Relaxed structures from a DFT study of Mn on Ta's site at the ⟨100⟩ edge dislocation in Ta (Im-3m)

They can include metastable forms and reference structures, such as a clean host or a free molecule. Learned potentials proposed many of the starting structures, and made any amorphous part.

The defect in the dipole's cell (MnTa407), relaxed in PBEsol with the first 200 atoms held:
408
Lattice="28.0768 0 0 0.112 27.8346 2.3206 0 0 9.2825" pbc="T T T"
Ta 12.309 1.242 2.318
Ta 5.327 1.472 2.318
Ta 8.729 1.502 2.318
Ta 14.313 3.249 2.318
Ta 3.347 3.497 2.319
Ta 10.697 3.538 2.317
Ta 7.019 3.828 2.317
Ta 16.106 5.436 2.319
Ta 19.435 5.353 2.319
Ta 26.097 5.458 2.318
Ta 1.37 5.593 2.318
Ta 12.763 5.572 2.317
Ta 4.778 5.749 2.321
Ta 9.258 5.774 2.313
Ta 17.836 7.697 2.318
Ta 21.106 7.659 2.319
Ta 24.381 7.711 2.319
Ta 14.589 7.81 2.318
Ta 27.636 7.831 2.318
Ta 2.739 8.019 2.319
Ta 11.427 8.005 2.315
Ta 5.71 8.284 2.317
Ta 8.484 8.375 2.315
Ta 19.503 10.005 2.319
Ta 22.727 10.01 2.32
Ta 16.317 10.117 2.317
Ta 25.921 10.127 2.32
Ta 0.963 10.323 2.319
Ta 13.211 10.316 2.317
Ta 4.005 10.595 2.318
Ta 10.188 10.617 2.316
Ta 7.082 10.804 2.316
Ta 14.852 12.637 2.318
Ta 2.404 12.882 2.318
Ta 11.787 12.89 2.317
Ta 5.515 13.109 2.318
Ta 8.672 13.114 2.316
Ta 3.933 15.4 2.317
Ta 10.266 15.406 2.318
Ta 7.101 15.495 2.317
Ta 5.497 17.825 2.317
Ta 8.721 17.83 2.318
Ta 10.388 20.138 2.319
Ta 7.118 20.176 2.318
Ta 5.461 22.47 2.318
Ta 8.789 22.482 2.318
Ta 10.51 24.734 2.319
Ta 7.131 24.783 2.318
Ta 5.442 27.041 2.318
Ta 8.841 27.06 2.318
Ta 3.553 1.359 4.638
Ta 10.469 1.425 4.638
Ta 7.043 1.525 4.638
Ta 1.551 3.376 4.639
Ta 12.562 3.352 4.638
Ta 5.207 3.688 4.639
Ta 8.789 3.801 4.638
Ta 17.769 5.387 4.64
Ta 24.431 5.407 4.639
Ta 14.436 5.5 4.639
Ta 27.765 5.52 4.638
Ta 11.097 5.629 4.637
Ta 3.053 5.663 4.64
Ta 6.778 5.936 4.645
Ta 16.206 7.748 4.639
Ta 19.47 7.666 4.639
Ta 22.744 7.674 4.64
Ta 26.014 7.767 4.639
Ta 1.161 7.909 4.639
Ta 12.992 7.902 4.637
Ta 4.266 8.111 4.638
Ta 9.918 8.076 4.635
Ta 7.119 8.6 4.637
Ta 17.903 10.046 4.639
Ta 21.115 9.994 4.641
Ta 24.33 10.056 4.641
Ta 14.75 10.207 4.638
Ta 27.495 10.216 4.64
Ta 2.487 10.444 4.639
Ta 11.692 10.442 4.636
Ta 5.509 10.768 4.638
Ta 8.679 10.779 4.637
Ta 0.867 12.76 4.639
Ta 13.315 12.758 4.638
Ta 3.943 13.016 4.638
Ta 10.246 13.026 4.637
Ta 7.096 13.143 4.637
Ta 11.829 15.316 4.639
Ta 5.514 15.464 4.637
Ta 8.687 15.472 4.638
Ta 7.109 17.841 4.638
Ta 10.322 17.789 4.639
Ta 5.48 20.161 4.638
Ta 8.754 20.169 4.639
Ta 10.455 22.448 4.638
Ta 7.124 22.491 4.639
Ta 5.441 24.76 4.639
Ta 8.823 24.775 4.639
Ta 10.546 27.007 4.639
Ta 7.143 27.07 4.639
Ta 12.309 1.242 6.959
Ta 5.327 1.472 6.959
Ta 8.729 1.501 6.959
Ta 14.313 3.249 6.96
Ta 3.347 3.497 6.96
Ta 10.697 3.538 6.958
Ta 7.019 3.828 6.959
Ta 16.106 5.436 6.96
Ta 19.435 5.353 6.96
Ta 26.097 5.458 6.959
Ta 1.37 5.593 6.959
Ta 12.763 5.572 6.958
Ta 4.778 5.749 6.962
Ta 9.258 5.774 6.954
Ta 17.836 7.697 6.96
Ta 21.106 7.659 6.961
Ta 24.381 7.711 6.96
Ta 14.589 7.81 6.959
Ta 27.636 7.831 6.959
Ta 2.739 8.019 6.96
Ta 11.427 8.005 6.956
Ta 5.71 8.284 6.958
Ta 8.484 8.375 6.956
Ta 19.503 10.005 6.96
Ta 22.727 10.01 6.962
Ta 16.317 10.117 6.959
Ta 25.921 10.127 6.961
Ta 0.963 10.323 6.96
Ta 13.211 10.316 6.958
Ta 4.005 10.595 6.959
Ta 10.188 10.617 6.957
Ta 7.082 10.804 6.958
Ta 14.852 12.637 6.959
Ta 2.404 12.882 6.959
Ta 11.787 12.89 6.958
Ta 5.515 13.109 6.959
Ta 8.672 13.114 6.957
Ta 3.933 15.4 6.958
Ta 10.266 15.406 6.959
Ta 7.101 15.495 6.958
Ta 5.497 17.825 6.958
Ta 8.721 17.83 6.959
Ta 10.388 20.138 6.96
Ta 7.118 20.176 6.959
Ta 5.461 22.47 6.96
Ta 8.789 22.482 6.959
Ta 10.51 24.734 6.96
Ta 7.131 24.783 6.959
Ta 5.442 27.041 6.959
Ta 8.841 27.06 6.96
Ta 3.553 1.359 9.279
Ta 10.469 1.425 9.279
Ta 7.043 1.525 9.279
Ta 1.551 3.376 9.28
Ta 12.562 3.352 9.279
Ta 5.206 3.688 9.28
Ta 8.789 3.801 9.279
Ta 17.769 5.387 9.281
Ta 24.431 5.407 9.279
Ta 14.436 5.5 9.28
Ta 27.765 5.52 9.279
Ta 11.097 5.629 9.277
Ta 3.053 5.663 9.281
Ta 6.778 5.936 9.285
Ta 16.206 7.748 9.28
Ta 19.47 7.666 9.28
Ta 22.744 7.674 9.281
Ta 26.014 7.767 9.28
Ta 1.161 7.909 9.28
Ta 12.992 7.902 9.277
Ta 4.266 8.111 9.279
Ta 9.918 8.076 9.276
Ta 7.119 8.6 9.277
Ta 17.903 10.046 9.279
Ta 21.115 9.994 9.281
Ta 24.33 10.056 9.282
Ta 14.75 10.207 9.279
Ta 27.495 10.216 9.28
Ta 2.487 10.444 9.28
Ta 11.692 10.442 9.277
Ta 5.509 10.768 9.279
Ta 8.679 10.779 9.277
Ta 0.867 12.76 9.28
Ta 13.315 12.758 9.279
Ta 3.943 13.016 9.279
Ta 10.246 13.026 9.278
Ta 7.096 13.143 9.278
Ta 11.829 15.316 9.28
Ta 5.514 15.464 9.278
Ta 8.687 15.472 9.279
Ta 7.109 17.841 9.278
Ta 10.322 17.789 9.28
Ta 5.48 20.161 9.279
Ta 8.754 20.169 9.28
Ta 10.455 22.448 9.279
Ta 7.125 22.491 9.279
Ta 5.441 24.76 9.28
Ta 8.823 24.775 9.28
Ta 10.546 27.007 9.279
Ta 7.143 27.07 9.279
Ta 19.364 0.76 2.319
Ta 22.794 0.82 2.32
Ta 15.968 0.87 2.318
Ta 26.273 0.985 2.319
Ta 1.749 1.218 2.318
Ta 17.703 3.08 2.319
Ta 21.081 3.052 2.319
Ta 24.465 3.135 2.318
Ta 27.895 3.286 2.318
Ta 22.758 5.371 2.318
Ta 17.963 12.418 2.318
Ta 21.128 12.351 2.318
Ta 24.287 12.448 2.319
Ta 27.397 12.646 2.318
Ta 19.554 14.717 2.316
Ta 22.705 14.762 2.316
Ta 16.424 14.917 2.317
Ta 25.799 14.969 2.319
Ta 0.805 15.194 2.32
Ta 13.367 15.204 2.32
Ta 21.131 17.048 2.308
Ta 17.979 17.151 2.312
Ta 24.178 17.289 2.313
Ta 14.989 17.531 2.319
Ta 27.233 17.513 2.318
Ta 2.294 17.699 2.318
Ta 11.901 17.722 2.319
Ta 19.553 19.284 2.326
Ta 22.41 19.617 2.327
Ta 25.468 19.835 2.32
Ta 16.752 19.941 2.319
Ta 0.587 19.99 2.32
Ta 13.631 20.038 2.319
Ta 3.842 20.115 2.318
Ta 23.464 22.075 2.254
Ta 26.876 22.237 2.323
Ta 15.426 22.346 2.319
Ta 2.134 22.367 2.319
Ta 12.117 22.404 2.318
Ta 17.801 24.051 2.332
Ta 24.935 24.354 2.312
Ta 0.356 24.56 2.319
Ta 13.885 24.623 2.318
Ta 3.759 24.71 2.319
Ta 19.501 26.306 2.302
Ta 16.042 26.446 2.326
Ta 22.98 26.431 2.315
Ta 26.526 26.648 2.319
Ta 1.993 26.881 2.318
Ta 12.267 26.933 2.317
Ta 21.388 24.121 2.353
Ta 17.667 0.796 4.637
Ta 21.074 0.774 4.636
Ta 24.524 0.893 4.638
Ta 14.208 1.002 4.64
Ta 28.04 1.093 4.64
Ta 19.391 3.05 4.642
Ta 22.772 3.083 4.639
Ta 16.011 3.153 4.638
Ta 26.173 3.202 4.638
Ta 21.093 5.346 4.638
Ta 19.543 12.358 4.641
Ta 22.712 12.38 4.641
Ta 16.398 12.515 4.639
Ta 25.848 12.539 4.64
Ta 21.131 14.699 4.64
Ta 17.984 14.79 4.641
Ta 24.257 14.854 4.64
Ta 14.899 15.076 4.639
Ta 27.336 15.083 4.639
Ta 2.359 15.308 4.638
Ta 19.544 17.054 4.64
Ta 22.662 17.139 4.64
Ta 16.492 17.368 4.64
Ta 25.694 17.41 4.64
Ta 0.71 17.615 4.639
Ta 13.462 17.643 4.639
Ta 3.891 17.774 4.637
Ta 20.997 19.368 4.639
Ta 18.2 19.628 4.642
Ta 23.906 19.737 4.64
Ta 27.047 19.923 4.639
Ta 15.21 19.957 4.64
Ta 2.21 20.056 4.639
Ta 12.016 20.104 4.639
Ta 21.728 21.963 4.64
Ta 17.224 22.211 4.64
Ta 25.17 22.166 4.64
Ta 0.466 22.303 4.64
Ta 3.796 22.422 4.639
Ta 13.78 22.354 4.639
Ta 19.6 24.003 4.638
Ta 23.169 24.219 4.64
Ta 15.739 24.436 4.639
Ta 26.691 24.457 4.639
Ta 2.066 24.641 4.639
Ta 12.193 24.678 4.639
Ta 17.829 26.31 4.639
Ta 21.21 26.34 4.639
Ta 24.751 26.533 4.641
Ta 14.104 26.749 4.638
Ta 0.224 26.763 4.639
Ta 3.729 26.977 4.638
Ta 17.803 24.051 6.946
Ta 21.387 24.12 6.926
Ta 19.362 0.764 6.96
Ta 22.794 0.827 6.961
Ta 15.971 0.874 6.96
Ta 26.274 0.991 6.96
Ta 1.753 1.22 6.959
Ta 17.7 3.088 6.96
Ta 21.083 3.058 6.96
Ta 24.466 3.138 6.959
Ta 27.893 3.286 6.96
Ta 22.757 5.37 6.96
Ta 17.963 12.419 6.962
Ta 21.128 12.352 6.964
Ta 24.287 12.448 6.962
Ta 27.397 12.645 6.961
Ta 19.555 14.718 6.965
Ta 22.706 14.763 6.964
Ta 16.425 14.917 6.962
Ta 25.799 14.968 6.96
Ta 0.805 15.194 6.959
Ta 13.367 15.203 6.958
Ta 21.133 17.049 6.972
Ta 17.979 17.151 6.968
Ta 24.179 17.289 6.965
Ta 14.988 17.531 6.961
Ta 27.233 17.513 6.961
Ta 2.294 17.699 6.957
Ta 11.901 17.722 6.959
Ta 19.556 19.284 6.955
Ta 22.412 19.615 6.954
Ta 25.468 19.835 6.96
Ta 16.751 19.94 6.963
Ta 0.587 19.99 6.958
Ta 13.631 20.038 6.96
Ta 3.842 20.115 6.958
Ta 23.463 22.075 7.027
Ta 26.876 22.236 6.957
Ta 15.427 22.346 6.959
Ta 2.135 22.367 6.959
Ta 12.117 22.404 6.959
Ta 24.935 24.353 6.966
Ta 0.356 24.56 6.96
Ta 13.885 24.622 6.959
Ta 3.759 24.711 6.959
Ta 19.501 26.306 6.976
Ta 16.042 26.446 6.953
Ta 22.979 26.43 6.964
Ta 26.526 26.648 6.96
Ta 1.993 26.881 6.958
Ta 12.267 26.933 6.959
Ta 19.969 21.861 7.482
Ta 17.668 0.795 9.282
Ta 21.074 0.774 9.286
Ta 24.524 0.893 9.283
Ta 14.208 1.003 9.28
Ta 28.039 1.093 9.279
Ta 19.391 3.049 9.279
Ta 22.772 3.083 9.281
Ta 16.011 3.153 9.281
Ta 26.173 3.202 9.28
Ta 21.094 5.346 9.282
Ta 19.541 12.363 9.281
Ta 22.713 12.384 9.282
Ta 16.398 12.516 9.28
Ta 25.849 12.538 9.281
Ta 21.13 14.72 9.281
Ta 17.986 14.802 9.281
Ta 24.258 14.859 9.281
Ta 14.893 15.07 9.28
Ta 27.341 15.078 9.28
Ta 2.359 15.308 9.28
Ta 19.558 17.097 9.281
Ta 22.656 17.179 9.281
Ta 16.488 17.363 9.281
Ta 25.699 17.403 9.281
Ta 0.715 17.614 9.28
Ta 13.463 17.641 9.28
Ta 3.891 17.774 9.278
Ta 21.026 19.611 9.281
Ta 18.225 19.651 9.282
Ta 23.936 19.745 9.282
Ta 27.062 19.911 9.281
Ta 15.209 19.961 9.281
Ta 2.213 20.058 9.28
Ta 12.018 20.102 9.28
Mn 21.953 22.001 9.283
Ta 17.244 22.215 9.282
Ta 25.227 22.163 9.28
Ta 0.47 22.304 9.281
Ta 3.796 22.422 9.28
Ta 13.78 22.355 9.28
Ta 19.643 24.03 9.281
Ta 23.133 24.212 9.28
Ta 15.736 24.438 9.28
Ta 26.704 24.471 9.28
Ta 2.069 24.642 9.281
Ta 12.196 24.68 9.28
Ta 17.791 26.335 9.28
Ta 21.245 26.364 9.28
Ta 24.747 26.536 9.281
Ta 14.112 26.748 9.279
Ta 0.228 26.767 9.28
Ta 3.73 26.977 9.279
Ta 19.97 21.861 11.088

The defect in the dipole's cell (MnTa407), relaxed in PBEsol with the first 194 atoms held:
408
Lattice="28.0768 0 0 0.112 27.8346 2.3206 0 0 9.2825" pbc="T T T"
Ta 19.383 0.775 2.318
Ta 22.782 0.793 2.319
Ta 15.951 0.914 2.319
Ta 26.24 0.953 2.319
Ta 17.715 3.101 2.318
Ta 21.093 3.052 2.319
Ta 24.468 3.122 2.318
Ta 14.313 3.249 2.318
Ta 27.883 3.274 2.318
Ta 3.347 3.497 2.319
Ta 10.697 3.538 2.317
Ta 7.019 3.828 2.317
Ta 16.106 5.436 2.319
Ta 19.435 5.353 2.319
Ta 22.764 5.365 2.319
Ta 26.097 5.458 2.318
Ta 1.37 5.593 2.318
Ta 12.763 5.572 2.317
Ta 4.778 5.749 2.321
Ta 9.258 5.774 2.313
Ta 17.836 7.697 2.318
Ta 21.106 7.659 2.319
Ta 24.381 7.711 2.319
Ta 14.589 7.81 2.318
Ta 27.636 7.831 2.318
Ta 2.739 8.019 2.319
Ta 11.427 8.005 2.315
Ta 5.71 8.284 2.317
Ta 8.484 8.375 2.315
Ta 19.503 10.005 2.319
Ta 22.727 10.01 2.32
Ta 16.317 10.117 2.317
Ta 25.921 10.127 2.32
Ta 0.963 10.323 2.319
Ta 13.211 10.316 2.317
Ta 21.123 12.34 2.32
Ta 17.958 12.429 2.319
Ta 24.292 12.435 2.32
Ta 19.552 14.721 2.321
Ta 22.71 14.726 2.319
Ta 21.143 17.031 2.32
Ta 19.74 19.46 2.322
Ta 22.514 19.551 2.32
Ta 18.967 22.061 2.325
Ta 23.446 22.086 2.318
Ta 21.206 24.007 2.319
Ta 19.495 26.333 2.319
Ta 22.897 26.362 2.319
Ta 17.678 0.828 4.639
Ta 21.081 0.765 4.639
Ta 24.498 0.855 4.64
Ta 19.401 3.06 4.639
Ta 22.783 3.075 4.639
Ta 16.023 3.164 4.639
Ta 26.164 3.188 4.639
Ta 1.551 3.376 4.639
Ta 12.562 3.352 4.638
Ta 5.207 3.688 4.639
Ta 8.789 3.801 4.638
Ta 21.1 5.344 4.639
Ta 17.769 5.387 4.64
Ta 24.431 5.407 4.639
Ta 14.436 5.5 4.639
Ta 27.765 5.52 4.638
Ta 11.097 5.629 4.637
Ta 3.053 5.663 4.64
Ta 6.778 5.936 4.645
Ta 16.206 7.748 4.639
Ta 19.47 7.666 4.639
Ta 22.744 7.674 4.64
Ta 26.014 7.767 4.639
Ta 1.161 7.909 4.639
Ta 12.992 7.902 4.637
Ta 4.266 8.111 4.638
Ta 9.918 8.076 4.635
Ta 7.119 8.6 4.637
Ta 17.903 10.046 4.639
Ta 21.115 9.994 4.641
Ta 24.33 10.056 4.641
Ta 14.75 10.207 4.638
Ta 27.495 10.216 4.64
Ta 19.537 12.363 4.64
Ta 22.71 12.371 4.641
Ta 16.396 12.52 4.639
Ta 25.858 12.526 4.64
Ta 21.129 14.691 4.641
Ta 17.979 14.809 4.641
Ta 24.281 14.818 4.64
Ta 19.545 17.056 4.641
Ta 22.715 17.067 4.64
Ta 21.105 19.235 4.641
Ta 21.446 21.899 4.638
Ta 19.435 24.034 4.64
Ta 23.018 24.146 4.639
Ta 21.181 26.31 4.64
Ta 17.755 26.41 4.64
Ta 24.671 26.476 4.64
Ta 19.383 0.775 6.96
Ta 22.782 0.793 6.96
Ta 15.951 0.914 6.96
Ta 26.24 0.953 6.96
Ta 17.715 3.101 6.96
Ta 21.093 3.052 6.96
Ta 24.468 3.122 6.959
Ta 14.313 3.249 6.96
Ta 27.883 3.274 6.959
Ta 3.347 3.497 6.96
Ta 10.697 3.538 6.958
Ta 7.019 3.828 6.959
Ta 16.106 5.436 6.96
Ta 19.435 5.353 6.96
Ta 22.764 5.365 6.96
Ta 26.097 5.458 6.959
Ta 1.37 5.593 6.959
Ta 12.763 5.572 6.958
Ta 4.778 5.749 6.962
Ta 9.258 5.774 6.954
Ta 17.836 7.697 6.96
Ta 21.106 7.659 6.961
Ta 24.381 7.711 6.96
Ta 14.589 7.81 6.959
Ta 27.636 7.831 6.959
Ta 2.739 8.019 6.96
Ta 11.427 8.005 6.956
Ta 5.71 8.284 6.958
Ta 8.484 8.375 6.956
Ta 19.503 10.005 6.96
Ta 22.727 10.01 6.962
Ta 16.317 10.117 6.959
Ta 25.921 10.127 6.961
Ta 0.963 10.323 6.96
Ta 13.211 10.316 6.958
Ta 21.123 12.34 6.962
Ta 17.958 12.429 6.96
Ta 24.292 12.435 6.961
Ta 19.552 14.721 6.962
Ta 22.71 14.726 6.961
Ta 21.143 17.031 6.961
Ta 19.741 19.461 6.963
Ta 22.515 19.551 6.961
Ta 18.966 22.062 6.966
Ta 23.446 22.086 6.959
Ta 21.206 24.007 6.961
Ta 19.495 26.333 6.96
Ta 22.897 26.362 6.96
Ta 17.678 0.828 9.28
Ta 21.081 0.765 9.28
Ta 24.498 0.855 9.281
Ta 19.401 3.06 9.28
Ta 22.783 3.075 9.28
Ta 16.023 3.164 9.28
Ta 26.164 3.188 9.28
Ta 1.551 3.376 9.28
Ta 12.562 3.352 9.279
Ta 5.206 3.688 9.28
Ta 8.789 3.801 9.279
Ta 21.1 5.343 9.28
Ta 17.769 5.387 9.281
Ta 24.431 5.407 9.279
Ta 14.436 5.5 9.28
Ta 27.765 5.52 9.279
Ta 11.097 5.629 9.277
Ta 3.053 5.663 9.281
Ta 6.778 5.936 9.285
Ta 16.206 7.748 9.28
Ta 19.47 7.666 9.28
Ta 22.744 7.674 9.281
Ta 26.014 7.767 9.28
Ta 1.161 7.909 9.28
Ta 12.992 7.902 9.277
Ta 4.266 8.111 9.279
Ta 9.918 8.076 9.276
Ta 7.119 8.6 9.277
Ta 17.903 10.046 9.279
Ta 21.115 9.994 9.281
Ta 24.33 10.056 9.282
Ta 14.75 10.207 9.279
Ta 27.495 10.216 9.28
Ta 19.537 12.363 9.281
Ta 22.71 12.371 9.282
Ta 16.395 12.52 9.279
Ta 25.858 12.526 9.28
Ta 21.129 14.691 9.282
Ta 17.979 14.809 9.282
Ta 24.282 14.818 9.281
Ta 19.545 17.056 9.282
Ta 22.715 17.067 9.281
Ta 21.105 19.235 9.282
Ta 21.447 21.899 9.277
Ta 19.435 24.034 9.281
Ta 23.018 24.146 9.28
Ta 21.181 26.31 9.28
Ta 17.755 26.41 9.281
Ta 24.671 26.476 9.281
Ta 1.741 1.213 2.318
Ta 12.307 1.241 2.318
Ta 5.327 1.469 2.32
Ta 8.729 1.498 2.32
Ta 4.005 10.597 2.318
Ta 10.188 10.618 2.316
Ta 7.081 10.804 2.317
Ta 14.849 12.64 2.318
Ta 27.406 12.643 2.319
Ta 2.406 12.887 2.318
Ta 11.784 12.896 2.317
Ta 5.514 13.106 2.317
Ta 8.672 13.111 2.316
Ta 16.434 14.946 2.319
Ta 25.824 14.954 2.319
Ta 0.827 15.2 2.319
Ta 13.365 15.204 2.318
Ta 3.941 15.409 2.317
Ta 10.257 15.416 2.317
Ta 7.101 15.495 2.317
Ta 18.033 17.218 2.32
Ta 24.222 17.239 2.319
Ta 15.005 17.521 2.32
Ta 27.269 17.514 2.319
Ta 2.316 17.717 2.318
Ta 11.895 17.728 2.319
Ta 5.501 17.837 2.317
Ta 8.717 17.842 2.317
Ta 16.794 19.83 2.322
Ta 25.489 19.816 2.319
Ta 0.6 20.003 2.319
Ta 13.624 20.024 2.319
Ta 3.876 20.126 2.318
Ta 10.356 20.139 2.318
Ta 7.118 20.175 2.317
Ta 26.864 22.24 2.319
Ta 15.45 22.261 2.32
Ta 2.145 22.367 2.32
Ta 12.1 22.389 2.318
Ta 5.466 22.459 2.318
Ta 8.783 22.471 2.317
Ta 17.523 24.296 2.319
Ta 24.881 24.336 2.318
Ta 0.353 24.555 2.318
Ta 13.9 24.58 2.318
Ta 3.768 24.704 2.319
Ta 10.497 24.725 2.319
Ta 7.131 24.787 2.318
Ta 15.91 26.59 2.319
Ta 26.49 26.617 2.319
Ta 1.989 26.875 2.318
Ta 12.268 26.914 2.318
Ta 5.441 27.043 2.318
Ta 8.842 27.062 2.318
Ta 14.158 1.056 4.639
Ta 28.019 1.076 4.639
Ta 3.553 1.356 4.639
Ta 10.47 1.423 4.638
Ta 7.042 1.521 4.638
Ta 2.487 10.446 4.64
Ta 11.692 10.444 4.637
Ta 5.509 10.771 4.64
Ta 8.678 10.782 4.638
Ta 0.87 12.763 4.639
Ta 13.312 12.762 4.639
Ta 3.944 13.021 4.639
Ta 10.244 13.032 4.638
Ta 7.095 13.152 4.637
Ta 14.904 15.08 4.639
Ta 27.363 15.077 4.64
Ta 2.376 15.316 4.641
Ta 11.82 15.324 4.642
Ta 5.516 15.471 4.642
Ta 8.685 15.48 4.644
Ta 16.529 17.394 4.64
Ta 25.739 17.391 4.638
Ta 0.738 17.624 4.641
Ta 13.465 17.633 4.641
Ta 3.911 17.79 4.643
Ta 7.108 17.832 4.62
Ta 10.304 17.801 4.645
Ta 23.959 19.724 4.639
Ta 18.305 19.76 4.642
Ta 15.23 19.933 4.64
Ta 27.065 19.925 4.638
Ta 2.227 20.067 4.637
Ta 12.001 20.085 4.637
Ta 17.123 22.207 4.64
Ta 25.175 22.172 4.638
Ta 0.472 22.309 4.641
Ta 13.776 22.329 4.64
Ta 3.814 22.414 4.646
Ta 10.435 22.435 4.644
Ta 7.126 22.498 4.622
Ta 15.654 24.481 4.639
Ta 26.681 24.456 4.638
Ta 2.073 24.637 4.642
Ta 12.189 24.661 4.641
Ta 5.445 24.751 4.648
Ta 8.82 24.767 4.648
Ta 0.215 26.752 4.64
Ta 14.056 26.773 4.639
Ta 3.729 26.973 4.64
Ta 10.544 27 4.64
Ta 7.142 27.062 4.638
Ta 5.537 20.159 4.711
Ta 8.696 20.167 4.712
Ta 1.741 1.213 6.959
Ta 12.307 1.241 6.959
Ta 5.327 1.469 6.957
Ta 8.729 1.498 6.957
Ta 4.004 10.598 6.96
Ta 10.188 10.62 6.958
Ta 7.081 10.807 6.958
Ta 14.849 12.639 6.959
Ta 27.406 12.643 6.96
Ta 2.407 12.887 6.96
Ta 11.783 12.896 6.958
Ta 5.516 13.117 6.959
Ta 8.67 13.123 6.957
Ta 16.436 14.946 6.961
Ta 25.822 14.954 6.96
Ta 0.827 15.2 6.96
Ta 13.366 15.204 6.96
Ta 3.947 15.421 6.958
Ta 10.251 15.43 6.959
Ta 7.1 15.517 6.958
Ta 18.035 17.218 6.961
Ta 24.221 17.239 6.96
Ta 15.012 17.52 6.961
Ta 27.262 17.512 6.96
Ta 2.315 17.712 6.959
Ta 11.895 17.723 6.96
Ta 5.549 17.905 6.958
Ta 8.665 17.915 6.958
Ta 16.795 19.831 6.963
Ta 25.488 19.816 6.96
Ta 0.591 20.003 6.96
Ta 13.633 20.025 6.96
Ta 3.833 20.12 6.96
Ta 10.398 20.135 6.959
Mn 7.118 20.171 6.959
Ta 26.857 22.24 6.96
Ta 15.458 22.263 6.961
Ta 2.142 22.371 6.961
Ta 5.528 22.381 6.959
Ta 8.726 22.398 6.959
Ta 12.104 22.393 6.959
Ta 17.524 24.297 6.96
Ta 24.88 24.336 6.959
Ta 0.35 24.555 6.96
Ta 13.903 24.581 6.959
Ta 3.778 24.688 6.96
Ta 10.489 24.711 6.96
Ta 7.133 24.762 6.959
Ta 15.912 26.591 6.96
Ta 26.488 26.618 6.96
Ta 1.992 26.873 6.959
Ta 12.267 26.913 6.959
Ta 5.442 27.031 6.959
Ta 8.84 27.051 6.96
Ta 5.537 20.158 9.206
Ta 8.697 20.167 9.206
Ta 14.159 1.057 9.28
Ta 28.018 1.077 9.281
Ta 3.553 1.356 9.28
Ta 10.47 1.423 9.279
Ta 7.042 1.524 9.28
Ta 2.487 10.446 9.281
Ta 11.692 10.444 9.277
Ta 5.509 10.771 9.278
Ta 8.678 10.782 9.277
Ta 0.869 12.763 9.28
Ta 13.312 12.762 9.279
Ta 3.944 13.021 9.279
Ta 10.244 13.032 9.278
Ta 7.096 13.152 9.279
Ta 14.904 15.08 9.28
Ta 27.363 15.077 9.281
Ta 2.375 15.317 9.277
Ta 11.82 15.324 9.278
Ta 5.515 15.471 9.272
Ta 8.684 15.48 9.273
Ta 16.53 17.394 9.283
Ta 25.74 17.391 9.281
Ta 0.739 17.624 9.279
Ta 13.465 17.633 9.279
Ta 3.911 17.79 9.272
Ta 7.108 17.832 9.295
Ta 10.304 17.801 9.274
Ta 23.959 19.724 9.281
Ta 18.305 19.76 9.284
Ta 15.23 19.933 9.284
Ta 27.065 19.925 9.282
Ta 2.227 20.067 9.282
Ta 12.001 20.085 9.281
Ta 17.124 22.207 9.284
Ta 25.175 22.172 9.281
Ta 0.471 22.309 9.28
Ta 13.776 22.329 9.279
Ta 3.814 22.414 9.275
Ta 10.435 22.436 9.273
Ta 7.125 22.499 9.296
Ta 15.654 24.481 9.281
Ta 26.68 24.456 9.281
Ta 2.073 24.637 9.278
Ta 12.189 24.662 9.278
Ta 5.445 24.751 9.271
Ta 8.82 24.767 9.271
Ta 0.215 26.752 9.279
Ta 14.056 26.773 9.279
Ta 3.729 26.973 9.278
Ta 10.544 27.001 9.278
Ta 7.143 27.062 9.28
